Calculated properties

At the r2SCAN+rVV10 level, the etch step COF2(g) → COF (on 1 Mg and 1 O) + F (on 2 Mg), with the surface's Mg-O parted (COF2 breaking its C-F bond) on bare MgO(100) (1.41 nm² cell) (remark: the saddle covers only a later part of the step; the saddle may be that of another motion; charges from the smooth valence density) shows a Bader charge on the reacting Mg in the TS of 1.69 e, a Bader charge on the reacting O in the TS of -1.42 e, a Bader charge on the reacting C in the TS of 2.37 e and a Bader charge on the reacting F in the TS of -0.89 e.